Computed values

- (10-11)-oriented BaMg2Ag2Ga2 surface (R-3m), film thickness 11.6 Å: HSE06 vacuum work function 3.35 eV
- (110)-oriented W2MoGe3Si3 surface (I4mm), film thickness 6.9 Å: PBEsol vacuum work function 4.40 eV
- (10-10)-oriented Y3PtIn5 surface (P-62m), film thickness 19.2 Å: PBEsol vacuum work function 3.70 eV
- (001)-oriented Ag2Al surface (P4/nmm), film thickness 12.0 Å: r²SCAN+rVV10 vacuum work function 4.64 eV
- Ba5Mg4Ga, (110) thin film, ~9 Å thick ({110} of the parent cubic lattice), outermost Ga replaced by Ge: HSE06 vacuum work function 2.52 eV
- (001)-oriented Rh2Ni surface (Pmmn), film thickness 15.5 Å: HSE06 (remark: doubtful) vacuum work function 4.33 eV
- (001)-oriented Ta2PtPd4 surface (C2/m), film thickness 12.6 Å: PBEsol+SOC vacuum work function 4.77 eV
- RbTeF6, (11-20) thin film, slab thickness of about 8 Å, indexed in the ordered cell, F atoms nearest the surface replaced with Cl: r2SCAN vacuum work function 6.87 eV
- (100)-oriented MgSc2Au2 surface (P4/mbm), film thickness 11.5 Å: PBEsol vacuum work function 3.53 eV
- Au2Zn2Al, (010) thin film, ~14 Å thick, indexed on the ordered crystal's axes: PBEsol vacuum work function 4.50 eV
- TaMo2C, (11-20) film, about 8 Å thick (on the ordered crystal's own axes): r2SCAN vacuum work function 3.87 eV
- MgIn2 (Cm), (010) surface, 6.7 Å film: HSEsol vacuum work function 3.95 eV